Task: estimate the r2SCAN+SOC result for the (10-10) surface of YCuZn [P-62m] (18.3 Å film).
Answer: electronic density of states near the Fermi level (within about 0.2 eV) 0.814 states/eV per atom

Task: estimate the GGA-PBEsol result for Pd3CoFe2 [P4/mmm, no. 123].
Answer: electronic density of states near the Fermi level (within about 0.2 eV) 0.853 states/eV per atom, spin polarization near the Fermi level -67.55 % and largest on-site spin moment 2.936 μB

Task: estimate the r2SCAN-L result for AlIn2N2P [Imm2, no. 44].
Answer: electronic density of states near the Fermi level (within about 0.2 eV) 0.136 states/eV per atom

Task: estimate the GGA-PBEsol result for SrMnPdAs2 [I-4m2].
Answer: electronic density of states near the Fermi level (within about 0.2 eV) 0.547 states/eV per atom, spin polarization near the Fermi level 12.30 %, polycrystalline shear modulus in the Voigt-Reuss-Hill approximation 28.48 GPa, E_VRH 74.65 GPa, stiffness matrix element C11 134.5 GPa and stiffness matrix element C12 38.40 GPa

Q: What does GGA-PBEsol give for a (10-10)-oriented film of GaRhLa (around 12 Å in thickness, indices relative to the ordered structure's axes)?
A: The electronic density of states near the Fermi level (within about 0.2 eV) is 0.773 states/eV per atom.

Task: estimate the DFT-LDA result for Cu4Mo [I4/mmm, no. 139].
Answer: electronic density of states near the Fermi level (within about 0.2 eV) 0.410 states/eV per atom

Q: What does GGA-PBEsol give for the (110) face of RuZr4 [I4/m, no. 87] (t_film = 11.0 Å)?
A: The electronic density of states near the Fermi level (within about 0.2 eV) is 1.002 states/eV per atom.

Task: estimate the r²SCAN result for the (001) surface of IrPd8 [I4/mmm] (7.7 Å film).
Answer: electronic density of states near the Fermi level (within about 0.2 eV) 1.876 states/eV per atom

Task: estimate the r2SCAN+rVV10 result for CoRhNb2 [P4/mmm, no. 123].
Answer: electronic density of states near the Fermi level (within about 0.2 eV) 0.885 states/eV per atom

Q: What does GGA-PBEsol give for GeSiC [I41md, no. 109]?
A: The electronic density of states near the Fermi level (within about 0.2 eV) is 0.238 states/eV per atom.

Task: estimate the mBEEF result for the (001) face of Pd5Se2 [C2/c, no. 15] (t_film = 13.6 Å).
Answer: electronic density of states near the Fermi level (within about 0.2 eV) 0.523 states/eV per atom

Task: estimate the HSE result for the (001) face of CoGe [Pnma, no. 62] (t_film = 9.1 Å).
Answer: electronic density of states near the Fermi level (within about 0.2 eV) 0.417 states/eV per atom

Task: estimate the r2SCAN+D3(BJ)+SOC result for NbPtS2Se2 [Pm].
Answer: electronic density of states near the Fermi level (within about 0.2 eV) 0.507 states/eV per atom

Q: What does optB86b-vdW give for the (101) face of In2Pd4La [I4/mmm, no. 139] (t_film = 13.1 Å)?
A: The electronic density of states near the Fermi level (within about 0.2 eV) is 0.492 states/eV per atom.

Task: estimate the vdW-DF result for the (010) face of SnAg2Pd3 [Cmmm, no. 65] (t_film = 6.1 Å).
Answer: electronic density of states near the Fermi level (within about 0.2 eV) 0.256 states/eV per atom

Task: estimate the DFT-LDA result for the (110) face of InHf2B2 [Cmmm, no. 65] (t_film = 12.1 Å).
Answer: electronic density of states near the Fermi level (within about 0.2 eV) 0.401 states/eV per atom